KNaMn2O4 [P21] by r2SCAN+U+rVV10 => formation energy from the elements -2.0 eV per atom
LiPdAlF6 [P-31c, No. 163] by r2SCAN => atomic volume 11 A^3/atom
Zr2CuH2 [I4/mmm] by rev-vdW-DF2 => formation energy from the elements -0.4 eV per atom
NaLiCrO4 [Cmcm] by r2SCAN => crystal density 2.88 g cm⁻³, cohesive energy per atom 4.58 eV per atom
CuMn2InTe4 [I-42m] by r2SCAN => atomic volume 31 A^3/atom
CsHg2AlS4 [C222_1, No. 20] by r2SCAN => crystal density 5.43 g cm⁻³, signed distance to the hull of all other phases (positive above) 75 meV atom⁻¹, cohesive energy per atom 2.94 eV per atom
B5PS4 [P3m1] by HSE06 => atomic volume 15 A^3/atom
UFeAl [Cmcm, No. 63] by r2SCAN => total magnetic moment per atom 0.1 μB per atom